r2SCAN + Kubo-Greenwood on PBEsol geometries gives Al3Ir as a non-crystalline solid (melt-quenched, static structure) (remark: this method missed its lab check on glasses; a learned potential made the glass) a residual electrical resistivity of 225 uOhm cm.
r²SCAN predicts that In2O3 (Ia-3) with Mo on 6.25% of the In sites (1.9×10²¹ cm⁻³) (periodic array of neutral dopants, site beside 6 O, at the undoped r2SCAN lattice, a competing form, moved to the site beside 6 O, site symmetry 2) (remark: not checked against measurements) has an energy relative to the preferred form with site symmetry -3 of 0.22 eV, a mean radius R1 of the first coordination shell of Mo of 2.069 Å, a shortest bond length around Mo of 2.013 Å, a longest bond length around Mo of 2.175 Å, a Mo offset from the regular lattice position of 0.04 Å and a M_tot per dopant of 2.04 μ_B.
r2SCAN+rVV10 gives an unsupported 7-cation-layer ZrO2 (100) slab cleaved from the tetragonal P42/nmc phase (indices based on a 3.6 × 3.6 × 5.2 Å unit cell, bare surfaces) (remark: this method missed its lab check) a Δd_1,2/d_bulk (cation layers counted from the surface, average of both surfaces) of -29.4 %, a Δd_2,3/d_bulk (cation layers counted from the surface, average of both surfaces) of 23.0 % and a Δd_3,4/d_bulk (cation layers counted from the surface, average of both surfaces) of -5.4 %.
r2SCAN+rVV10 gives tricarbonyl(trimethylenemethane)ruthenium adsorbed on a full inhibitor layer of ethanol (bound by EtOH → C2H5O* + ½ H2; 5.9 per nm²), less one molecule per cell, on bare (110) face of molybdenum (cell footprint 1.54 nm²) (remark: it binds more strongly between the inhibitors; the reference layer relaxed to a lower form) a d(O_ads–Mo_surf), shortest of 2.45 Å, a precursor Ru height above the top non-hydrogen atom of the undisturbed layer of 1.6 Å and a net Bader charge of the adsorbed molecule of -0.19 e.
PBE0-D3(BJ)//ωB97X-D3(BJ) gives the gas-phase dissociative ionization e⁻ + SiH(NEt2)2 → Si(NEt2)2 + H⁺ + 2 e⁻ (remark: not checked against measurements) a 0 K thermochemical threshold energy of 15.60 eV.
GGA-PBEsol predicts that lithium metaniobate (LiNbO3) (space group R3c, rhombohedral) (LiNbO3-type structure, in hydrostatic tension) (remark: not checked against measurements; in r2SCAN an instability sets in before the peak) has an ideal hydrostatic tensile strength (first maximum of the true stress) of 8.68 GPa and an average engineering linear strain at the stress maximum of 5 %.
ωB97M-V//ωB97X-D3(BJ) predicts that the dissociation of LaCl2(SH)⁺ into LaCl2⁺ and SH in the gas phase (remark: not checked against measurements) has a D(0 K) of 0.96 eV.
transition-state theory on r2SCAN+rVV10 predicts that the reaction O-H* + Ru(tmm)(CO)3 → O-Ru(CO)3(tmm·H)* (Ru(tmm)(CO)3 = tricarbonyl(trimethylenemethane)ruthenium) at a full inhibitor layer of methanesulfonic acid (bound by MeSO3H + OH* → CH3SO3* + H2O; 0.7 per nm²) on methylated a-SiO2 representing SiOCH, with surface densities of 2.8 nm⁻² for Si-CH3 and 1.4 nm⁻² for OH (cell footprint 1.45 nm², gas pressure set to 10 Pa) (remark: not checked against measurements; one patch of a glass that a learned potential made; the slab may have a lower form; with estimated vibrations) has a log₁₀ of the Arrhenius prefactor for the surface reaction starting from the adsorbed state, in s⁻¹, at 250 °C of 13.1 and a log10 of the rate constant from the adsorbed state in s⁻¹ at 250 °C of -10.3.
rev-vdW-DF2//r2SCAN+rVV10 predicts that the reaction SiHCl3(g) → SiCl3* + H* (dissociative adsorption) at the two atoms of one dimer (bare Si and bare Si) on clean Si(001)-2x1 (cell cross-section 2.36 nm² parallel to the surface) (remark: r2SCAN+rVV10 missed its lab check on barriers) has an activation energy from the adsorbed state of 0.35 eV, an ETS − E(separated reactants) of -0.04 eV, an Ea,rev of 2.25 eV and an overall activation energy, largest rise from any state to a later one of 0.35 eV.
r2SCAN with HSE06 band edges gives La on In's site in ZnInGaO4 (space group R3m) (with the pure elements as reservoirs) (remark: not checked against measurements) an energy of defect formation with the Fermi level at the gap centre of -3.60 eV and a favored charge state for the Fermi level at the gap center of 0.00 e.
DD-r2SCAN gives a P-for-O substitution in sapphire (aluminum(III) oxide) (spin magnetic moments of 0 and 1 μB in charge states +3 and +2, respectively, metastable in charge state +2) (remark: it has rearranged away from the named sites; one charge is never the lowest (negative U); one vibration describes it poorly; such values missed their lab check) a Huang–Rhys factor in charge state +3, starting from the geometry of charge state +2 of 34, a ħΩ (charge +3, +3/+2 configuration coordinate) of 39 meV, a Huang–Rhys factor in charge state +2, starting from the geometry of charge state +3 of 36, a ħΩ (charge +2, +3/+2 configuration coordinate) of 51 meV, a photoluminescence linewidth at 0 K for recombination of a conduction-band electron with the defect in charge state +3 of 0.56 eV and a full width at half maximum of the emission band at 0 K for hole capture at charge +2 of 0.57 eV.
rev-vdW-DF2 gives CH2CHN on Al/Ni-terminated NiAl(110) a minimum adsorbate–surface C–Al distance of 2.05 Å, a minimum adsorbate–surface C–Ni distance of 2.20 Å, a minimum adsorbate–surface N–Al distance of 1.86 Å, a minimum adsorbate–surface N–Ni distance of 1.96 Å, a C–H bond distance in the adsorbate of 1.10 Å and an adsorbate C–C bond length of 1.48 Å.
ωB97X-D3(BJ) predicts that gaseous MgClI⁺ (doublet, cation of: chloroiodomagnesium) has a zero-point vibrational energy of 0.053 eV.
RPBE//rev-vdW-DF2 gives AlB2-type niobium diboride (space group P6/mmm, hexagonal) (remark: not checked against measurements) an enthalpy of formation of -0.72 eV/atom. In the lab, it shows a formation enthalpy of -251.2 kJ/mol (298 K).
r2SCAN+rVV10 on rev-vdW-DF2 geometries predicts that an ordered monolayer of the phosphonic acid C12H11O3P (R-PO(OH)2 → RPO3H* + ½ H2, R = biphenyl-4-yl) on Ru(0001) (clean surface) (molecules packed at 3.97 per nm², 2 to a cell) (remark: this kind of calculation missed its lab check; such changes were mostly too negative) has a work function change upon coating of -2.71 eV.
rev-vdW-DF2 predicts that the band of the C-H stretch of CH bonded to three C (mixed with the motion of the slab's own bonds; 16 modes per cell) on diamond(111), with one H on each top C atom (0.9 nm² cell) has an average length of the bonds undergoing the stretching vibration of 1.115 Å.